Calculated properties

According to r2SCAN meta-GGA, the (100) facet of PtHf₃N in Pnma has an E_vac − E_F of 3.08 eV.
According to r2SCAN meta-GGA, the (10-1) surface of SiTeS in C2/m has a surface formation energy of 0.04 J m⁻².
According to r2SCAN meta-GGA, the (001) surface of Ti3W2O12 in Pbcn has a surface formation energy of 0.57 J m⁻².
According to r2SCAN meta-GGA, ordered In₀.₅Ga₁.₅O₃ in Cm has a static dielectric constant of 13.9.
According to HSE06 hybrid DFT, CaSnO3 in Pnma has an enthalpy of formation of -2.30 eV per atom.
At the r2SCAN+rVV10 level, the (111) facet of NaTl (sodium thallide) in Cmcm shows a surface formation energy of 0.41 J m⁻².
According to AMSET without the carriers' screening of phonons (r2SCAN's bands fitted to HSE06's, with spin-orbit coupling), HgCd2S3 in Cc has an AMSET electron drift mobility at T = 600 K of 88 cm²/Vs, an AMSET-calculated power factor (PF) at 600 K, maximised over electron concentration of 3.0 μW/(cm K²), an n-type Seebeck coefficient S (10¹⁹ cm⁻³, 600 K, AMSET) of -159 μV K⁻¹, a maximum figure of merit zT under electron doping at 600 K using an assumed lattice thermal conductivity of 0.16, an electron drift mobility along the second-best axis at T = 600 K from AMSET of 86 cm²/Vs and an intrinsic electron–polar-phonon scattering rate at 600 K of 119.3 per ps.
At the TASK level, HgTi(AsO4)2 in C2/m shows a theoretical bandgap of 3.19 eV.
At the r2SCAN meta-GGA level, the (101) surface of AlTi2O5 in C2/m shows a surface formation energy of 0.83 J m⁻².
At the r2SCAN meta-GGA level, the (104̄) facet of BiCa₂F in P2₁/c shows a surface formation energy of 0.47 J m⁻².
According to HSE06 hybrid DFT, ternary skutterudite Rh₂Ge₃Se₃ has a theoretical minimum vertical gap between the valence and conduction bands of 0.99 eV.
At the DFT (PBEsol) level, ordered Mg₀.₅Hg₀.₅Te in I4̄2d (temperature: 300) shows a c-axis lattice thermal conductivity at 300 K (BTE, PBEsol) of 0.92 W/m·K.
At the HSE06, on the structure from r2SCAN+rVV10, of the electrons alone, at long wavelengths level, SrGe2O3 in Cmcm shows a Δn (HSE06) of 0.046 and a refractive index n (HSE06) of 2.033.
According to r2SCAN meta-GGA, RuMg₃O₆ in R3̄ has a D_calc of 4.20 g/cm^3, an E_hull (compound itself excluded from the hull) of 59 meV per atom, a cohesive energy of 4.96 eV per atom and a density of states at the Fermi level of 0.31 per eV per atom.
According to r2SCAN meta-GGA, DyCoB4 in Pbam (remark: 4f moments left out) has a maximum local magnetic moment of 0.94 Bohr magnetons, a J_s of 0.00 T, a magnitude of the spin polarisation P at the Fermi energy of 0.00 % and an energy change from FM to the most stable non-FM ordering of -24 meV per magnetic atom.
At the Meep, on r2SCAN level, Zn₄CuPt₃ in I4/mmm shows a 248 nm extinction ratio as a wire-grid polarizer of 26.9 dB and a wire-grid polarizer transmittance at 248 nm of 44 %.
At the r2SCAN meta-GGA level, Al₉Fe₃Na in C2/m shows a G-modulus of 62 GPa and a Young's modulus of 153 GPa.
According to r2SCANh, wollastonite-type calcium metagermanate (remark: without LO-TO splitting) has a highest optical phonon frequency at Γ of 963 cm-1.
According to HSE06 hybrid DFT, PbBe₂SiAs₄ in I4̄ has a theoretical bandgap of 0.32 eV.
At the optB86b-vdW level, InSiS₃ in P3̄1m shows a volume of 21.9 Å3/atom.
According to r2SCAN+rVV10, LiK₃P₂O₇ in C222₁ has a G-modulus of 27 GPa and a Young's modulus of 67 GPa.
According to r2SCAN meta-GGA, the (130) facet of Ta₂Sr₃O₈ in I4₁/a has a surface formation energy of 0.89 J m⁻².
At the r2SCAN meta-GGA level, the (120) facet of PuSr₃N₄ in Fmm2 shows a surface formation energy of 1.14 J m⁻².
At the r2SCAN meta-GGA level, HfCu₄Se₄ in P4̄3m shows a volume of 20.6 Å3/atom.